DFT results

Cr2MoO9 (Cmmm), on the lattice of W2MoO9
functional: DFT-r2SCAN
magnetic moment per atom: 0.0 Bohr magnetons per atom

face-centered cubic cobalt
functional: DFT-PBEsol
magnetic moment per atom: 1.6 Bohr magnetons per atom
experiment: saturation moment per atom 1.7 μB (close-packed cubic)